Calculations on Te_Se⁰ in HgCdSeTe in R3m (28-atom supercell, elemental reference states) with PET-OMat-S (machine-learned potential) yield a defect formation energy of 0.10 eV.
Experimentally, bulk GaAs (cubic, F-43m) has a band gap of 1.42 eV (direct). Calculations on cubic GaAs(110) surface (4.1 Å slab) with HSE06@PBE yield a calculated band gap of 2.12 eV.